| formula | system | theory | remark | electron Schottky barrier height with polarization pointing away from the interface [eV] | Φn (P pointing toward the interface) [eV] | EF − EV at the interface that the polarisation points away from [eV] | φBp at the interface where P points from the film into the electrode [eV] |
|---|---|---|---|---|---|---|---|
| short-circuited Au(111)/wurtzite Al0.67Sc0.33N(0001)/Au(111) capacitor | 8-cation-layer monodomain film, zigzag-chain ordering of the minority cation, abrupt interfaces, face-centered cubic gold strained to match | LDA on r2SCAN+rVV10 geometries | the same calculation in HSE06 missed its lab check; an electrode reconstructed | 1.75 | 1.11 | 0.78 | 1.42 |
| ferroelectric t-PbZr0.5Ti0.5O3(001) (P4mm) between (001)-oriented copper plates with no voltage across them | 17 cation planes thick, ending in PbO, ordered alloy, fcc Cu strained to fit the film, single domain | RPBE on r2SCAN+rVV10 geometries | the same calculation in HSE06 missed its lab check; an interface reacted | 0.92 | 0.79 | 1.56 | 1.69 |
| tetragonal (P4mm) PbTiO3(001) sandwiched between SrO-terminated SrRuO3(001) electrodes under short-circuit conditions | 17 cation layers, TiO2-terminated, -1% biaxial strain, cubic perovskite SrRuO3 strained to match the film, abrupt interfaces, single domain | spin-polarized r2SCAN+rVV10 on geometries relaxed without spin | the same calculation in HSE06 missed its lab check; sensitive to spin; carriers spilled into the film in r2SCAN+rVV10, so barriers and fields reflect a pinned band edge, not the interface | 1.30 | -0.22 | 0.62 | 2.14 |
| a shorted capacitor of wurtzite GaN (0001) between C-ended TaC(111) electrodes | 8 cation planes thick, rock-salt TaC strained to fit the film, single domain | RPBE on r2SCAN+rVV10 geometries | the same calculation in HSE06 missed its lab check; an interface reacted; in GaN, electron barriers came out too high and hole barriers too low | 0.52 | 1.34 | 1.49 | 0.67 |
| a shorted capacitor of wurtzite Ga0.67Sc0.33N (0001) between Pt(111) electrodes | 8 cation planes thick, ordered alloy with zigzag chains of the rarer cation, fcc Pt strained to fit the film, abrupt single-domain model | r2SCAN+rVV10 | the same calculation in HSE06 missed its lab check | 2.13 | 2.40 | 1.36 | 1.09 |
| shorted FeCAP made of (001)-oriented Pca21 Hf0.5Zr0.5O2 and (111)-oriented, titanium-terminated TiN electrodes | 8 cation planes thick, ordered alloy, rock-salt TiN strained to fit the film, abrupt single-domain model, polarization counted from cubic fluorite, with 1 O removed for each outermost cation at its top interface, polarized toward the top interface | PBEsol on r2SCAN+rVV10 geometries | the same calculation in HSE06 missed its lab check; a band edge is near the Fermi level in r2SCAN+rVV10, so carriers may spill into the film | 0.69 | 0.19 | 3.32 | 3.82 |
| shorted ferroelectric capacitor with P4mm BaTiO3(001) meeting the terminal Co plane of CoAl(001) at both interfaces | tFE = 17 cation layers, TiO2-terminated, CoAl (CsCl type) strained to the FE lattice, sharp interfaces, single domain | r2SCAN+rVV10 | the same calculation in HSE06 missed its lab check; carriers spilled into the film in r2SCAN+rVV10, so barriers and fields reflect a pinned band edge, not the interface | 0.54 | -0.06 | 1.67 | 2.27 |
| zero-bias junction of w-AlN(0001) with Ta-terminated TaC(111) on both sides | 8 cation layers thick, rock-salt TaC strained to match the film, abrupt interfaces, single domain | PBEsol in Quantum ESPRESSO on r2SCAN+rVV10 geometries | the same calculation in HSE06 missed its lab check | 2.22 | 1.44 | 1.96 | 2.74 |
| ferroelectric Pca2_1 Hf0.5Zr0.5O2(001) film sandwiched between W(110) electrodes under short-circuit conditions | 8 cation layers thick, ordered alloy under -2% biaxial strain, bcc W strained to match the film, abrupt interfaces, single domain, polarization relative to cubic fluorite | PBEsol on r2SCAN+rVV10 geometries | the same calculation in HSE06 missed its lab check | 1.41 | 1.62 | 2.62 | 2.41 |
| short-circuited Al(111)/wurtzite Al0.67Sc0.33N(0001)/Al(111) capacitor | 8 cation planes thick, ordered alloy with zigzag chains of the rarer cation, fcc Al strained to fit the film, abrupt single-domain model, with 2/3 N added for each outermost cation at its top interface, polarized away from the top interface | PBEsol with a finer k-mesh on r2SCAN+rVV10 geometries | the same calculation in HSE06 missed its lab check; an electrode reconstructed | 0.73 | 0.80 | 2.07 | 2.00 |
| ferroelectric Pca2_1 Hf0.5Zr0.5O2(001) film sandwiched between Mo(110) electrodes under short-circuit conditions | bcc molybdenum constrained to the film's in-plane cell, ordered alloy 8 cationic layers thick, one domain, sharp interfaces, 1/2 surplus fluorine per outer-layer cation on the top-electrode side, polarization defined against cubic fluorite and pointing away from that side | LDA on r2SCAN+rVV10 geometries | the same calculation in HSE06 missed its lab check | 1.11 | 1.23 | 2.86 | 2.75 |
| ferroelectric Pca2_1 Hf0.5Zr0.5O2(111) film sandwiched between Ru(0001) electrodes under short-circuit conditions | 6 cation planes thick, ordered alloy, hcp Ru strained to fit the film, abrupt single-domain model, polarization counted from cubic fluorite, with 1/2 O removed and 1/2 F added for each outermost cation at its top interface, polarized away from the top interface | r2SCAN+rVV10 | the same calculation in HSE06 missed its lab check | 1.60 | 2.05 | 2.97 | 2.53 |
| tetragonal (P4mm) KNbO3(001) sandwiched between SrO-terminated SrRuO3(001) electrodes under short-circuit conditions | 17 cation planes with NbO2 outermost, SrRuO3 (Pm-3m perovskite) strained to the film's in-plane cell, sharp-interface monodomain model | PBEsol on r2SCAN+rVV10 geometries | the same calculation in HSE06 missed its lab check; carriers spilled into the film in r2SCAN+rVV10, so barriers and fields reflect a pinned band edge, not the interface | 0.03 | -0.50 | 1.52 | 2.05 |
| short-circuited Pt(111)/wurtzite Al0.67Sc0.33N(0001)/Pt(111) capacitor | 10-cation-layer monodomain film, zigzag-chain ordering of the minority cation, abrupt interfaces, face-centered cubic platinum strained to match | r2SCAN+rVV10 | the same calculation in HSE06 missed its lab check | 1.88 | 2.20 | 1.45 | 1.13 |
| shorted FeCAP made of (001)-oriented Pca21 Hf0.5Zr0.5O2 and (0001)-oriented, nitrogen-terminated MoN electrodes | thickness = 8 cation planes, ordered alloy configuration, misfit strain applied to the NiAs-type MoN electrodes, abrupt interfaces and a single domain assumed, polarization w.r.t. nonpolar cubic fluorite | PBEsol in Quantum ESPRESSO on r2SCAN+rVV10 geometries | the same calculation in HSE06 missed its lab check; the electrode is strained by up to 8.1%; an electrode reconstructed | 2.29 | 2.63 | 1.78 | 1.44 |
| ferroelectric t-KNbO3(001) (P4mm) between (001)-oriented gold plates with no voltage across them | 17 cation planes thick, ending in KO, fcc Au strained to fit the film, abrupt single-domain model | TASK on r2SCAN+rVV10 geometries | the same calculation in HSE06 missed its lab check; a band edge is near the Fermi level in r2SCAN+rVV10, so carriers may spill into the film | 2.23 | 1.78 | 0.21 | 0.66 |
| ferroelectric t-PbTiO3(001) (P4mm) between (001)-oriented palladium plates with no voltage across them | 16 cation planes thick, ending in TiO2 below and PbO above, fcc Pd strained to fit the film, abrupt single-domain model, polarized away from the top interface | r2SCAN+rVV10 | the same calculation in HSE06 missed its lab check; carriers spilled into the film in r2SCAN+rVV10, so barriers and fields reflect a pinned band edge, not the interface | 1.42 | 0.00 | 0.52 | 1.94 |
| ferroelectric t-BaTiO3(001) (P4mm) between (001)-oriented silver plates with no voltage across them | 17 cation planes thick, ending in TiO2, fcc Ag strained to fit the film, abrupt single-domain model | PBEsol with a finer k-mesh on r2SCAN+rVV10 geometries | the same calculation in HSE06 missed its lab check; sensitive to the k-mesh; sensitive to spin; carriers spilled into the film in r2SCAN+rVV10, so barriers and fields reflect a pinned band edge, not the interface | -0.14 | -0.26 | 1.94 | 2.05 |
| Pca2_1 Hf0.5Zr0.5O2(111) ferroelectric capacitor with Ni(111) electrodes under short-circuit boundary conditions | monodomain ordered-alloy ferroelectric 6 cation layers thick, fcc Ni constrained to its in-plane lattice, abrupt interfaces, polarization with respect to Fm-3m fluorite | RPBE on r2SCAN+rVV10 geometries | the same calculation in HSE06 missed its lab check | 1.48 | 1.54 | 2.66 | 2.59 |
| a shorted capacitor of wurtzite AlN (0001) between Cu(111) electrodes | 8 cation planes thick, fcc Cu strained to fit the film, abrupt single-domain model | RPBE on r2SCAN+rVV10 geometries | the same calculation in HSE06 missed its lab check | 2.75 | 2.40 | 1.58 | 1.93 |
| Pca2_1 Hf0.5Zr0.5O2(001) ferroelectric capacitor with Cu(001) electrodes under short-circuit boundary conditions | monodomain ordered-alloy ferroelectric 8 cation layers thick, fcc Cu constrained to its in-plane lattice, abrupt interfaces, polarization with respect to Fm-3m fluorite | RPBE on r2SCAN+rVV10 geometries | the same calculation in HSE06 missed its lab check | 1.69 | 1.74 | 2.46 | 2.40 |
| shorted FeCAP made of (111)-oriented Pca21 Hf0.5Zr0.5O2 and (0001)-oriented, nitrogen-terminated WN electrodes | thickness = 6 cation planes, ordered alloy configuration, misfit strain applied to the NiAs-type WN electrodes, abrupt interfaces and a single domain assumed, polarization w.r.t. nonpolar cubic fluorite | PBEsol with a finer k-mesh on r2SCAN+rVV10 geometries | the same calculation in HSE06 missed its lab check; an electrode reconstructed | 1.49 | 2.00 | 2.53 | 2.02 |
| TiB2(0001)/w-GaN(0001)/TiB2(0001) junction in short circuit with B termination of both electrodes | tFE = 8 cation layers, TiB2 (AlB2 type) strained to match the FE, single domain, abrupt metal/FE interfaces | PBEsol on r2SCAN+rVV10 geometries | the same calculation in HSE06 missed its lab check; the electrode is strained by up to 5.2%; carriers spilled into the film in r2SCAN+rVV10, so barriers and fields reflect a pinned band edge, not the interface; in GaN, electron barriers came out too high and hole barriers too low | -0.23 | 1.10 | 2.10 | 0.77 |
| ferroelectric t-PbTiO3(001) (P4mm) between (001)-oriented platinum plates with no voltage across them | 17 cation planes thick, ending in PbO, fcc Pt strained to fit the film, single domain, with Ba in place of all the outermost cations at its top interface, polarized toward the top interface | LDA on r2SCAN+rVV10 geometries | the same calculation in HSE06 missed its lab check; carriers spilled into the film in r2SCAN+rVV10, so barriers and fields reflect a pinned band edge, not the interface | 0.94 | -0.20 | 0.65 | 1.78 |
| tetragonal (P4mm) BaTiO3(001) sandwiched between RuO2-terminated SrRuO3(001) electrodes under short-circuit conditions | 17 cation planes thick, ending in BaO, cubic perovskite SrRuO3 strained to fit the film, abrupt single-domain model, with Pb in place of all the outermost cations at its top interface, polarized toward the top interface | TASK on r2SCAN+rVV10 geometries | the same calculation in HSE06 missed its lab check; sensitive to spin | 1.30 | 0.50 | 1.30 | 2.10 |
| Pca2_1 Hf0.5Zr0.5O2(111) ferroelectric capacitor with Cr(111) electrodes under short-circuit boundary conditions | tFE = 6 cation layers, cation-ordered, Cr (bcc) strained to the FE, abrupt interfaces, single domain, P referenced to Fm-3m fluorite | LDA on r2SCAN+rVV10 geometries | the same calculation in HSE06 missed its lab check; the electrode is strained by up to 6.0%; sensitive to spin | 0.85 | 1.20 | 3.13 | 2.78 |
| ferroelectric t-BaTiO3(001) (P4mm) between (001)-oriented palladium plates with no voltage across them | abrupt interfaces, fcc Pd strained to match a single-domain film of 16 cation planes, TiO2-terminated below and BaO-terminated above, Pup state formed spontaneously from P_down | r2SCAN+rVV10 | the same calculation in HSE06 missed its lab check | 0.58 | 0.71 | 1.65 | 1.52 |
| shorted metal/AlN/metal structure ((0001)-oriented wurtzite film, Re(0001) electrodes) | 8 cation planes thick, hcp Re strained to fit the film, abrupt single-domain model | PBEsol in Quantum ESPRESSO on r2SCAN+rVV10 geometries | the same calculation in HSE06 missed its lab check | 2.09 | 2.37 | 2.13 | 1.85 |
| a shorted capacitor of wurtzite Ga0.67Sc0.33N (0001) between Nb-ended NbN(111) electrodes | 8 cation planes thick, ordered alloy with zigzag chains of the rarer cation, rock-salt NbN strained to fit the film, abrupt single-domain model | HSE06 band edges on the r2SCAN+rVV10 line-up | this method missed its lab check; the electrode is strained by up to 6.2% | 1.49 | 1.35 | 2.84 | 2.98 |
| Pca2_1 Hf0.5Zr0.5O2(111) ferroelectric capacitor with Al(111) electrodes under short-circuit boundary conditions | monodomain ordered-alloy ferroelectric 6 cation layers thick, fcc Al constrained to its in-plane lattice, abrupt interfaces, polarization with respect to Fm-3m fluorite | RPBE on r2SCAN+rVV10 geometries | the same calculation in HSE06 missed its lab check | 0.87 | 0.95 | 3.26 | 3.18 |
| zero-bias junction of w-Al0.75Sc0.25N(0001) with C-terminated TaC(111) on both sides | ferroelectric: 8 cation layers, single domain, ordering: zigzag minority-cation chains, electrodes: rock-salt TaC strained to the ferroelectric, interfaces: abrupt | TASK on r2SCAN+rVV10 geometries | the same calculation in HSE06 missed its lab check | 2.53 | 3.37 | 2.36 | 1.51 |
| a shorted capacitor of tetragonal (P4mm) PbTiO3 (001) between Ni-ended NiAl(001) electrodes | 17 cation planes thick, ending in PbO, CsCl-type NiAl strained to fit the film, abrupt single-domain model | PBEsol with a finer k-mesh on r2SCAN+rVV10 geometries | the same calculation in HSE06 missed its lab check; a band edge may be pinned at the Fermi level | 0.94 | 0.33 | 0.73 | 1.34 |